First-principles data

Compound; Space group; System; Functional; Remark; Result
Ta₂NbVO₁₀; Pm, No. 6; -; PBEsol; doubtful: the cell isn't fully relaxed; volume 16.4 Å³ per atom
β1-NiZn; P4/mmm, No. 123; (110) face, 5.7 Å thick; SevenNet-0 (machine-learned potential); -; surface energy 1.41 J/m²
GeSiCSn; P3m1, No. 156; -; PBE0; -; "computed widest gap near the Fermi level 0.715 eV; computed gap between filled and empty levels 0.715 eV"
MnCoNi₆; P4/mmm, No. 123; -; revPBE; -; net moment 1.14 μB per atom
Ge-I; -; (001) face, H-terminated 10.1 Å slab; PBE; -; computed band gap 0.92 eV
Ni₂B; I4/mcm, No. 140; -; PBE; -; density of states within about 0.2 eV of the Fermi level 0.623 states/eV per atom
SnSiO₄; Cmmm, No. 65; (010) face, 9.7 Å thick; PBEsol; -; computed band gap 1.31 eV
Ti₂TaNbO₈; Pm, No. 6; -; SevenNet-l3i5 (machine-learned potential); doubtful: the cell and its end members may not have kept one structure; energy of mixing from TiNbO4 and TiTaO4 in the Pmn21 structure -6.636 meV/atom